Computed values

Sr<sub>6</sub>Mg<sub>5</sub>In (Cmmm) / DFT-r2SCAN / reflectivity at 450 nm 57 % / reflectivity at 550 nm 63 % / reflectivity at 633 nm 59 % / reflectivity at 650 nm 58 %